Calculated properties

α-Mg$_{3}$Bi$_{2}$ (P$\bar{3}$m1) by r²SCAN+rVV10 → elastic modulus C$_{33}$ 80.0 GPa, elastic modulus C$_{44}$ 16.0 GPa, elastic modulus C$_{66}$ 18.0 GPa
MAX-phase V$_{2}$GeC by revTPSS → elastic modulus C$_{33}$ 310 GPa, elastic modulus C$_{44}$ 169 GPa, elastic modulus C$_{66}$ 88.5 GPa